Simulation summary

- the reaction Ti(CH3CH(CH3)O)4(g) + 7/2 N2H4(g) → TiN(s) + 4 CH3C(CH3)O(g) + 6 NH3(g): RPBE//rev-vdW-DF2 (remark: this method missed its lab check, putting depositions too far uphill) electronic contribution to the reaction energy -3.32 eV, reaction free energy ΔG(T = 200 °C, pi = 1 bar for each gas) -8.08 eV, reaction free energy ΔG(T = 300 °C, pi = 1 bar for each gas) -8.95 eV, reaction free energy ΔG(T = 400 °C, pi = 1 bar for each gas) -9.83 eV
- HfF4(-111), reaction Hf(OCH3)2* + F* + CH3OH(g) → Hf(OCH3)3* + HF(g) at a top Hf atom (originally bonded to 6 F), cell area 1.78 nm²: RPBE//r2SCAN+rVV10 (remark: not checked against measurements; a state may be metastable) ΔE_rxn for the ligand-uptake step 0.45 eV
- F_O-doped α-Ga2O3 (R-3c) at 2.08% O-site occupancy (1.3×10^21 cm^-3), periodic dopants in the neutral charge state, lattice vectors of the r2SCAN-relaxed undoped host, spin-orbit effects omitted: HSE06 on r2SCAN geometries (remark: not checked against measurements) Fermi level position with respect to the conduction band edge (EF − Ec) 1.322 eV
- amorphous Ga-Zn-O with Ga:Zn = 2:1, Ga atom (bonded to 4 O; 3.79 Å from the defect) at an O vacancy holding one H (charge +1; as H on metal; the missing O was bonded to 3 Ga; nearest metals Ga at 1.6 Å, Ga at 2.7 Å, Ga at 3.2 Å, Ga at 3.4 Å and Zn at 3.4 Å): DFT-r2SCAN (remark: such values missed their lab check; a learned potential made the glass; the sign means little, as η is near 1) C_Q(⁷¹Ga) 13.0 MHz, η (EFG) 0.93
- hydroxylated monoclinic ZrO2(-111), with 4.5 bridging OH per nm², Cl atom (bonded to Si, and to Zr of the surface; one of 2 alike) of intact adsorbed SiCl4, coverage 0.75 per nm²: r2SCAN ΔSCF on r2SCAN+rVV10 geometries (remark: not checked against measurements; partly dissociated, with a bond stretched by over 18%; a bond of the surface opens) ΔBE(Cl 2p3/2) vs. Cl bonded to Si in SiCl4(g) -3.44 eV, ΔBE_initial(Cl 2p3/2) vs. Cl bonded to Si in SiCl4(g) -1.67 eV, final-state component ΔE_final of the Cl 2p3/2 shift from Cl bonded to Si in SiCl4 gas -1.77 eV
- decomposition of surface-bound HCHO to surface-bound CH2 and O on Ru(0001) already carrying 11.8 O adatoms per nm², A = 1.02 nm²: harmonic transition-state theory on RPBE//rev-vdW-DF2 (remark: the barrier may be too high, as the path starts above the reactants' lowest state; the layer rearranges into a higher form than its reference, and a lower one may exist; the reactant is unbound in this method, so this means little) log10 of the forward rate constant in s⁻¹ at 200 °C -1.2, log10 of the forward rate constant in s⁻¹ at 300 °C 1.3, log10 of the forward rate constant in s⁻¹ at 400 °C 3.1
- amorphous InGaZnO_x (In/Ga/Zn molar ratio 3/1/1), O atom (bonded to 2 In and 2 Ga; 3.98 Å from the defect) at interstitial H (charge -1; as H on metal; nearest metals In at 1.9 Å, In at 2.0 Å, Zn at 2.7 Å, Ga at 2.9 Å and In at 3.4 Å): LAK on r2SCAN geometries (remark: such values missed their lab check; a learned potential made the glass; usually not the lowest form at this charge) C_Q (e²qQ/h) of ¹⁷O 2.31 MHz
- an antiparallel bilayer of CdI2-type ZnBr2 on ZrS2 in AbC BaC stacking, sites lettered from the bottom, anions in capitals, strained to a common lattice: DFT (LDA) (remark: not checked against measurements) valence band edge referenced to the upper vacuum level -6.446 eV, EC − E_vac,top -5.452 eV